Simulation summary

With r2SCAN with spin–orbit coupling, we obtain for HfZrTiNi3PdAs4 (No. 6) (remark: The undoped crystal's own electrons and holes change the coefficient by 10 μV/K or more up to 10²⁰ per cm³ at 300 K, up to 10²¹ at 600 K and up to 10²¹ at 900 K, and the second set's often at heavier doping and lower temperature too. Those values, of which some even have their sign reversed, hang on the overlap, and on giving electrons and holes the same relaxation time. r2SCAN can close a real gap. HSE06 gives these bands no gap) an intrinsic thermopower at 300 K of -6 uV/K, an intrinsic thermopower at 600 K of -11 uV/K and an intrinsic thermopower at 900 K of -13 uV/K. With r2SCAN with spin–orbit coupling, we obtain for Rb2Au3Tl (No. 51) (remark: The undoped crystal's own electrons and holes change the coefficient by 10 μV/K or more up to 10²⁰ per cm³ at 300 K, up to 10²⁰ at 600 K and up to 10²¹ at 900 K, and the second set's often at heavier doping and lower temperature too. Those values, of which some even have their sign reversed, hang on the overlap, and on giving electrons and holes the same relaxation time. r2SCAN can close a real gap. HSE06 gives these bands no gap) an a-axis Seebeck coefficient αa (undoped, T = 300 K) of 21 uV/K, an a-axis Seebeck coefficient αa (undoped, T = 600 K) of 38 uV/K, an a-axis Seebeck coefficient αa (undoped, T = 900 K) of 45 uV/K, a Sb (undoped, 300 K) of -24 uV/K, a Sb (undoped, 600 K) of -48 uV/K and a Sb (undoped, 900 K) of -69 uV/K. With r2SCAN with spin–orbit coupling, we obtain for HgCd5O6 (No. 12) (remark: The undoped crystal's own electrons and holes change the coefficient by 10 μV/K or more up to 10²¹ per cm³ at 300 K, up to 10²¹ at 600 K and up to 10²¹ at 900 K, and the second set's often at heavier doping and lower temperature too. Those values hang on the overlap, and on giving electrons and holes the same relaxation time. r2SCAN can close a real gap) a Seebeck coefficient S of the undoped material at 300 K along the principal axis of lowest conductivity of -25 uV/K, a Seebeck coefficient S of the undoped material at 600 K along the principal axis of lowest conductivity of -5 uV/K and a Seebeck coefficient S of the undoped material at 900 K along the principal axis of lowest conductivity of -26 uV/K. With r2SCAN with spin–orbit coupling, we obtain for Cu2O3 (No. 43) (remark: The undoped crystal's own electrons and holes change the coefficient by 10 μV/K or more up to 10¹⁸ per cm³ at 300 K, up to 10²⁰ at 600 K and up to 10²¹ at 900 K, and the second set's often at heavier doping and lower temperature too. Those values, of which some even have their sign reversed, hang on the gap, and on giving electrons and holes the same relaxation time. r2SCAN usually makes a gap too narrow. HSE06 gives these bands a gap of 1.52 eV; The holes are so heavy that they may hop rather than move in bands, which the calculation assumes) an a-axis Seebeck coefficient αa (undoped, T = 300 K) of -585 uV/K, an a-axis Seebeck coefficient αa (undoped, T = 600 K) of -329 uV/K, an a-axis Seebeck coefficient αa (undoped, T = 900 K) of -248 uV/K, a Sb (undoped, 300 K) of -525 uV/K, a Sb (undoped, 600 K) of -305 uV/K and a Sb (undoped, 900 K) of -227 uV/K. Calculations on MoTe2 (No. 187) with HSE06 with spin–orbit coupling yield an a-axis Seebeck coefficient αa (undoped, T = 600 K) of -101 uV/K, an a-axis Seebeck coefficient αa (undoped, T = 900 K) of -89 uV/K, a Seebeck coefficient Sc of the undoped material at 600 K of -952 uV/K and a Seebeck coefficient Sc of the undoped material at 900 K of -748 uV/K. With HSE06 with spin–orbit coupling, we obtain for Ag2ZnSnTe4 (No. 82) an a-axis Seebeck coefficient αa (undoped, T = 600 K) of -314 uV/K, an a-axis Seebeck coefficient αa (undoped, T = 900 K) of -159 uV/K, a Seebeck coefficient Sc of the undoped material at 600 K of -262 uV/K and a Seebeck coefficient Sc of the undoped material at 900 K of -76 uV/K. With r2SCAN with spin–orbit coupling, we obtain for Ca2LaAgSe4 (No. 10) (remark: The undoped crystal's own electrons and holes change the coefficient by 10 μV/K or more up to 10¹⁸ per cm³ at 900 K, and the second set's often at heavier doping and lower temperature too. Those values hang on the gap, and on giving electrons and holes the same relaxation time. r2SCAN usually makes a gap too narrow. HSE06 gives these bands a gap of 1.75 eV) an intrinsic thermopower at 900 K of -384 uV/K. With HSE06 with spin–orbit coupling, we obtain for Cu2CdGeTe3S (No. 8) an intrinsic thermopower at 600 K of -180 uV/K and an intrinsic thermopower at 900 K of -139 uV/K.